First-principles data

* tetragonal Zr₄Ti₃Mn₅V₄ in I4mm: DFT (PBEsol) magnetic moment 0.02 Bohr magnetons per atom